Al$_3$Si$_6$N$_{11}$ in No. 100 / PET-OMAD-S (machine-learned potential) / lowest optical phonon at the zone centre (negative if imaginary) -221.1 cm⁻¹
Li$_6$O$_2$ClBr in No. 123, -2% (001) biaxial strain / DFT-PBEsol / lowest optical phonon at the zone centre (negative if imaginary) 118.0 cm⁻¹
Rb$_4$GaTaF$_{12}$ in No. 164 / PET-MAD-S 1.6 (machine-learned potential) / lowest optical phonon at the zone centre (negative if imaginary) 47.22 cm⁻¹
Ca$_3$ZnF$_8$ in No. 65 / DFT-PBE / lowest optical phonon at the zone centre (negative if imaginary) -64.14 cm⁻¹
Bi$_2$RuFeO$_6$ in No. 146 / MACE-MPA-0 (machine-learned potential) (remark: not the ground state) / lowest optical phonon at the zone centre (negative if imaginary) 75.17 cm⁻¹
WMoO$_4$ in No. 187 / PBE+D3(BJ) / lowest optical phonon at the zone centre (negative if imaginary) 24.29 cm⁻¹
paraelectric LiNbO3 in R-3c / DFT-PBE / lowest optical phonon at the zone centre (negative if imaginary) -212.6 cm⁻¹ / mean electronic relative permittivity 6.397 [expt.: LiNbO3 (R3c): electronic permittivity = 4.5 (single crystal, at 1060 nm, square of refractive index at 1.06 um)]
Li$_4$CdGeO$_4$ in No. 12 / MACE-MPA-0 (machine-learned potential) / lowest optical phonon at the zone centre (negative if imaginary) -182.9 cm⁻¹
B1 indium mononitride, +0.8% (001) biaxial strain / DFT-PBEsol / lowest optical phonon at the zone centre (negative if imaginary) 243.7 cm⁻¹
niobium monophosphide (NbP) in No. 187, -2.25% (10$\bar{1}$0) biaxial strain / optB88-vdW / lowest optical phonon at the zone centre (negative if imaginary) 341.9 cm⁻¹
NaCl-type indium(II) telluride, (001) biaxial strain, ε$_∥$ = +1%, ε$_⊥$ = 0 / DFT (LDA) / lowest optical phonon at the zone centre (negative if imaginary) 82.42 cm⁻¹
Al$_3$NP$_2$ in No. 156, +3% (0001) biaxial strain / DFT-PBE / lowest optical phonon at the zone centre (negative if imaginary) 97.13 cm⁻¹
B$_4$SbAs$_2$P in No. 111 / DFT-PBE / lowest optical phonon at the zone centre (negative if imaginary) 158.7 cm⁻¹
Ga2AlN3 in Imm2, +1% uniaxial strain along [010] / DFT (r2SCAN) / lowest optical phonon at the zone centre (negative if imaginary) 181.8 cm⁻¹ / mean electronic relative permittivity 5.023 / long-wavelength refractive index (mean over directions) 2.241
HfTaNbSi3 in I4mm / SevenNet-l3i5 (machine-learned potential) / lowest optical phonon at the zone centre (negative if imaginary) 34.25 cm⁻¹
Mg$_2$FeB$_6$ in No. 12 / MACE-MPA-0 (machine-learned potential) / lowest optical phonon at the zone centre (negative if imaginary) 134.6 cm⁻¹
WRu in No. 123 / DFT-PBE / lowest optical phonon at the zone centre (negative if imaginary) 138.6 cm⁻¹
AgCrSe2 in R3m, +1% biaxial strain in the (0001) plane, other dimensions held / DFT-PBE / lowest optical phonon at the zone centre (negative if imaginary) 39.27 cm⁻¹
SnPbSSe in No. 156 / rev-vdW-DF2 / lowest optical phonon at the zone centre (negative if imaginary) 34.88 cm⁻¹
TiMoN$_2$ in No. 164, under 15 GPa / MACE-MPA-0 (machine-learned potential) / lowest optical phonon at the zone centre (negative if imaginary) 190.1 cm⁻¹
CuAu-ordered InGaSb$_2$ in No. 115, +0.5% (001) biaxial strain / CHGNet 0.3.0 (machine-learned potential) / lowest optical phonon at the zone centre (negative if imaginary) 35.76 cm⁻¹
Sc$_7$GaN$_8$ in No. 187 / PET-OMAD-S (machine-learned potential) / lowest optical phonon at the zone centre (negative if imaginary) 100.1 cm⁻¹
ReSeTe, isolated sheet / DFT-PBE / lowest optical phonon at the zone centre (negative if imaginary) 136.4 cm⁻¹
Cr2Tl in I4/mmm, +0.5% uniaxial strain along [001] / DFT (LDA) / lowest optical phonon at the zone centre (negative if imaginary) 121.2 cm⁻¹
scandium(III) nitride (ScN) in No. 186, in the unit cell of InN / DFT-PBEsol / lowest optical phonon at the zone centre (negative if imaginary) 170.2 cm⁻¹
In$_2$Ga$_3$Sb$_5$ in No. 160 / PET-MAD-S 1.6 (machine-learned potential) / lowest optical phonon at the zone centre (negative if imaginary) 28.48 cm⁻¹
Cd$_3$HgZn$_2$Se$_6$ in No. 8 / PET-OMAD-S (machine-learned potential) / lowest optical phonon at the zone centre (negative if imaginary) 22.19 cm⁻¹
In$_3$PAs$_2$ in No. 119, +1.5% (001) biaxial strain / DFT-PBEsol / lowest optical phonon at the zone centre (negative if imaginary) 48.80 cm⁻¹
demicheleite-(I) (bismuth thioiodide), [010] axis strained uniaxially by +1.5% / PBE+D3(BJ) / lowest optical phonon at the zone centre (negative if imaginary) 26.38 cm⁻¹ / mean electronic relative permittivity 10.48 / long-wavelength refractive index (mean over directions) 3.237
FeC$_2$N$_2$Te$_2$ in No. 12 / DFT (LDA) / lowest optical phonon at the zone centre (negative if imaginary) 112.4 cm⁻¹
WMoS$_4$ in No. 187, [0001] axis strained uniaxially by +1.5% / DFT (LDA) / lowest optical phonon at the zone centre (negative if imaginary) 28.94 cm⁻¹
NaNbS2 in P63/mmc, -1.5% biaxial strain in the (0001) plane / DFT-PBE / lowest optical phonon at the zone centre (negative if imaginary) 52.00 cm⁻¹